Computed values

Hf-doped SnO$_{2}$ (P42/mnm, 6.25% of Sn sites substituted, 1.7×10²¹ cm⁻³), periodic array of neutral dopants, at the undoped r2SCAN lattice, site symmetry mmm by DFT-r2SCAN (remark: not checked against measurements) -> ⟨d$_{NN}$⟩ around Hf 2.070 Å, d$_{min}$(Hf–NN) 2.069 Å, maximum Hf–ligand bond length 2.071 Å, Hf off-center displacement 0.00 Å, average nearest-neighbor distance of the replaced atom in the undoped crystal 2.064 Å
β-Ga$_{2}$O$_{3}$:Hf (C2/m, [Hf] = 6.3×10²⁰ cm⁻³, on 1.67% of Ga sites), periodic array of neutral dopants, site beside 6 O, at the undoped r2SCAN lattice, site symmetry m by DFT-r2SCAN (remark: not checked against measurements) -> ⟨d$_{NN}$⟩ around Hf 2.068 Å, d$_{min}$(Hf–NN) 2.004 Å, maximum Hf–ligand bond length 2.143 Å, Hf off-center displacement 0.07 Å, average nearest-neighbor distance of the replaced atom in the undoped crystal 1.998 Å